HSE06 (partly with r²SCAN force constants) + T-matrix and Boltzmann transport predicts that Ga-site Sr in gallium(III) arsenide (charge state -1, off-center Sr, free-carrier scattering neglected, defect concentration 1×10²⁰ cm⁻³) (remark: the same calculation in r2SCAN missed its lab check on dopants that give free carriers; the defect's scattering is probably a little low; from a small supercell, whose images affect the defect strongly) has an average phonon-defect scattering rate at 0.5 THz of 0.28 ns⁻¹, an average phonon-defect scattering rate at 1 THz of 69 ns⁻¹, an average phonon-defect scattering rate at 1.5 THz of 92 ns⁻¹, an average phonon-defect scattering rate at 2 THz of 93 ns⁻¹, an average phonon-defect scattering rate at 3 THz of 64 ns⁻¹ and an average phonon-defect scattering rate at 4 THz of 30 ns⁻¹.
PBEsol (partly with r²SCAN force constants) + T-matrix and Boltzmann transport gives Si-site Co in 4H-carborundum (polytype 4H, site Si_h, q = +1, N_def = 1E20 cm^-3, carrier scattering excluded) (remark: the same calculation in r2SCAN missed its lab check on dopants that give free carriers; the defect's scattering is probably a little low; from a small supercell, whose images affect the defect strongly) an average phonon-defect scattering rate at 2 THz of 0.19 ns⁻¹, an average phonon-defect scattering rate at 3 THz of 1.1 ns⁻¹, an average phonon-defect scattering rate at 4 THz of 5.3 ns⁻¹, an average phonon-defect scattering rate at 6 THz of 170 ns⁻¹, an average phonon-defect scattering rate at 8 THz of 97 ns⁻¹ and an average phonon-defect scattering rate at 12 THz of 86 ns⁻¹.
PBEsol (partly with r²SCAN force constants) + T-matrix and Boltzmann transport gives Ga-site Au in gallium(III) nitride (defect charge +1, spin moment 3 μ_B, concentration 1·10²⁰ cm⁻³, neglecting scattering by free electrons and holes) (remark: the same calculation in r2SCAN missed its lab check on dopants that give free carriers; the defect's scattering is probably a little low; leaves out scattering by the defect's spin or reorientation; from a small supercell, whose images affect the defect strongly) an average phonon-defect scattering rate at 1 THz of 0.40 ns⁻¹, an average phonon-defect scattering rate at 1.5 THz of 6.1 ns⁻¹, an average phonon-defect scattering rate at 2 THz of 280 ns⁻¹, an average phonon-defect scattering rate at 3 THz of 37 ns⁻¹, an average phonon-defect scattering rate at 4 THz of 37 ns⁻¹ and an average phonon-defect scattering rate at 6 THz of 55 ns⁻¹.
r²SCAN + T-matrix and Boltzmann transport gives In-site Sc in indium(III) phosphide (neutral charge state, defect density 1×10²⁰ cm⁻³) (remark: this method missed its lab check) an average phonon-defect scattering rate at 0.5 THz of 0.070 ns⁻¹, an average phonon-defect scattering rate at 1 THz of 1.5 ns⁻¹, an average phonon-defect scattering rate at 1.5 THz of 12 ns⁻¹, an average phonon-defect scattering rate at 2 THz of 31 ns⁻¹ and an average phonon-defect scattering rate at 3 THz of 77 ns⁻¹.
HSE06 (partly with r²SCAN force constants) + T-matrix and Boltzmann transport predicts that N-site P in aluminium nitride (neutral charge state, defect density 1×10²⁰ cm⁻³) (remark: the same calculation in r2SCAN missed its lab check) has an average phonon-defect scattering rate at 2 THz of 0.32 ns⁻¹, an average phonon-defect scattering rate at 3 THz of 2.4 ns⁻¹, an average phonon-defect scattering rate at 4 THz of 15 ns⁻¹, an average phonon-defect scattering rate at 6 THz of 190 ns⁻¹, an average phonon-defect scattering rate at 8 THz of 98 ns⁻¹ and an average phonon-defect scattering rate at 12 THz of 78 ns⁻¹.
r²SCAN + T-matrix and Boltzmann transport predicts that O-site P in corundum-type gallia (charge -1, defect conc. 1E20 cm-3, w/o free-carrier scattering) (remark: this method missed its lab check on dopants that give free carriers; the defect's scattering is probably a little low) has an average phonon-defect scattering rate at 1.5 THz of 6.1 ns⁻¹, an average phonon-defect scattering rate at 2 THz of 31 ns⁻¹, an average phonon-defect scattering rate at 3 THz of 200 ns⁻¹, an average phonon-defect scattering rate at 4 THz of 130 ns⁻¹, an average phonon-defect scattering rate at 6 THz of 120 ns⁻¹ and an average phonon-defect scattering rate at 8 THz of 160 ns⁻¹.
HSE06 (partly with r²SCAN force constants) + T-matrix and Boltzmann transport predicts that K on Mg's site in MgO (Fm-3m) (charge -1, no free-carrier scattering, 1e20 defects/cm³) (remark: the same calculation in r2SCAN missed its lab check on dopants that give free carriers; the defect's scattering is probably a little low) has an average phonon-defect scattering rate at 2 THz of 0.30 ns⁻¹, an average phonon-defect scattering rate at 3 THz of 1.6 ns⁻¹, an average phonon-defect scattering rate at 4 THz of 5.5 ns⁻¹, an average phonon-defect scattering rate at 6 THz of 79 ns⁻¹, an average phonon-defect scattering rate at 8 THz of 120 ns⁻¹ and an average phonon-defect scattering rate at 12 THz of 180 ns⁻¹.
PBEsol (partly with r²SCAN force constants) + T-matrix and Boltzmann transport predicts that Al-site Mo in corundum (aluminium oxide) (neutral charge state, spin moment 3 μ_B, defect density 1×10²⁰ cm⁻³) (remark: the same calculation in r2SCAN missed its lab check; leaves out scattering by the defect's spin or reorientation) has an average phonon-defect scattering rate at 2 THz of 0.99 ns⁻¹, an average phonon-defect scattering rate at 3 THz of 6.6 ns⁻¹, an average phonon-defect scattering rate at 4 THz of 36 ns⁻¹, an average phonon-defect scattering rate at 6 THz of 190 ns⁻¹, an average phonon-defect scattering rate at 8 THz of 100 ns⁻¹ and an average phonon-defect scattering rate at 12 THz of 110 ns⁻¹.
PBEsol (partly with r²SCAN force constants) + T-matrix and Boltzmann transport predicts that Ru on a lattice site in germanium (neutral charge state, defect density 1×10²⁰ cm⁻³) (remark: the same calculation in r2SCAN missed its lab check; from a small supercell, whose images affect the defect strongly; the host's gap nearly or wholly closes in this functional; sensitive to a small gap between the defect's levels) has an average phonon-defect scattering rate at 0.5 THz of 0.022 ns⁻¹, an average phonon-defect scattering rate at 1 THz of 0.48 ns⁻¹, an average phonon-defect scattering rate at 1.5 THz of 7.2 ns⁻¹, an average phonon-defect scattering rate at 2 THz of 59 ns⁻¹, an average phonon-defect scattering rate at 3 THz of 56 ns⁻¹ and an average phonon-defect scattering rate at 4 THz of 6.3 ns⁻¹.
PBEsol (partly with r²SCAN force constants) + T-matrix and Boltzmann transport predicts that Na on Zn's site in ZnInGaO4 (R3m) (ordered model, charge -1, no free-carrier scattering, 1e20 defects/cm³) (remark: the same calculation in r2SCAN missed its lab check on dopants that give free carriers; the defect's scattering is probably a little low; the change in the bonds probably reaches beyond the atoms calculated; the real, disordered material conducts heat much less well) has an average phonon-defect scattering rate at 0.5 THz of 0.017 ns⁻¹, an average phonon-defect scattering rate at 1 THz of 0.23 ns⁻¹, an average phonon-defect scattering rate at 1.5 THz of 1.3 ns⁻¹, an average phonon-defect scattering rate at 2 THz of 2.8 ns⁻¹, an average phonon-defect scattering rate at 3 THz of 16 ns⁻¹ and an average phonon-defect scattering rate at 4 THz of 20 ns⁻¹.
PBEsol (partly with r²SCAN force constants) + T-matrix and Boltzmann transport gives Be on Si's site in zinc-blende GeSi (F-43m) (ordered model, charge -2, no free-carrier scattering, 1e20 defects/cm³) (remark: the same calculation in r2SCAN missed its lab check on dopants that give free carriers; the change in the bonds probably reaches beyond the atoms calculated; the real, disordered material conducts heat much less well) an average phonon-defect scattering rate at 0.5 THz of 0.0060 ns⁻¹, an average phonon-defect scattering rate at 1 THz of 0.098 ns⁻¹, an average phonon-defect scattering rate at 1.5 THz of 0.58 ns⁻¹, an average phonon-defect scattering rate at 2 THz of 3.4 ns⁻¹, an average phonon-defect scattering rate at 3 THz of 25 ns⁻¹ and an average phonon-defect scattering rate at 4 THz of 18 ns⁻¹.
HSE06 (partly with r²SCAN force constants) + T-matrix and Boltzmann transport predicts that V on Si's site in diamond cubic Si (Fd-3m) (charge -1, 2 unpaired electrons, no free-carrier scattering, 1e20 defects/cm³) (remark: the same calculation in r2SCAN missed its lab check on dopants that give free carriers; leaves out scattering by the defect's spin or reorientation; from a small supercell, whose images affect the defect strongly) has an average phonon-defect scattering rate at 1 THz of 0.22 ns⁻¹, an average phonon-defect scattering rate at 1.5 THz of 1.3 ns⁻¹, an average phonon-defect scattering rate at 2 THz of 5.3 ns⁻¹, an average phonon-defect scattering rate at 3 THz of 260 ns⁻¹, an average phonon-defect scattering rate at 4 THz of 200 ns⁻¹ and an average phonon-defect scattering rate at 6 THz of 110 ns⁻¹.
HSE06 (partly with r²SCAN force constants) + T-matrix and Boltzmann transport gives Be on C's site in C (Fd-3m) (charge -2, no free-carrier scattering, 1e20 defects/cm³) (remark: the same calculation in r2SCAN missed its lab check on dopants that give free carriers; from a small supercell, whose images affect the defect strongly) an average phonon-defect scattering rate at 4 THz of 0.057 ns⁻¹, an average phonon-defect scattering rate at 6 THz of 0.29 ns⁻¹, an average phonon-defect scattering rate at 8 THz of 0.96 ns⁻¹, an average phonon-defect scattering rate at 12 THz of 6.2 ns⁻¹, an average phonon-defect scattering rate at 16 THz of 43 ns⁻¹ and an average phonon-defect scattering rate at 24 THz of 61 ns⁻¹.
PBEsol (partly with r²SCAN force constants) + T-matrix and Boltzmann transport gives P-site O in zinc blende boron monophosphide (charge +1, defect conc. 1E20 cm-3, w/o free-carrier scattering) (remark: the same calculation in r2SCAN missed its lab check on dopants that give free carriers) an average phonon-defect scattering rate at 1.5 THz of 0.13 ns⁻¹, an average phonon-defect scattering rate at 2 THz of 0.41 ns⁻¹, an average phonon-defect scattering rate at 3 THz of 2.3 ns⁻¹, an average phonon-defect scattering rate at 4 THz of 8.5 ns⁻¹, an average phonon-defect scattering rate at 6 THz of 71 ns⁻¹ and an average phonon-defect scattering rate at 8 THz of 85 ns⁻¹.
r²SCAN + T-matrix and Boltzmann transport gives Al-site In in zinc blende aluminium phosphide (neutral charge state, defect density 1×10²⁰ cm⁻³) (remark: this method missed its lab check) an average phonon-defect scattering rate at 1 THz of 0.50 ns⁻¹, an average phonon-defect scattering rate at 1.5 THz of 4.8 ns⁻¹, an average phonon-defect scattering rate at 2 THz of 55 ns⁻¹, an average phonon-defect scattering rate at 3 THz of 120 ns⁻¹, an average phonon-defect scattering rate at 4 THz of 70 ns⁻¹ and an average phonon-defect scattering rate at 6 THz of 64 ns⁻¹.
HSE06 (partly with r²SCAN force constants) + T-matrix and Boltzmann transport predicts that Al on B's site in cubic BAs (F-43m) (neutral, 1e20 defects/cm³) (remark: the same calculation in r2SCAN missed its lab check) has an average phonon-defect scattering rate at 1.5 THz of 0.17 ns⁻¹, an average phonon-defect scattering rate at 2 THz of 0.58 ns⁻¹, an average phonon-defect scattering rate at 3 THz of 5.0 ns⁻¹, an average phonon-defect scattering rate at 4 THz of 90 ns⁻¹, an average phonon-defect scattering rate at 6 THz of 64 ns⁻¹ and an average phonon-defect scattering rate at 8 THz of 29 ns⁻¹.